First-principles data

| compound | symmetry | functional | remark | ω_max(Γ) [1/cm] |
|---|---|---|---|---|
| V2Cu | Fmmm | WC | without LO-TO splitting | 301 |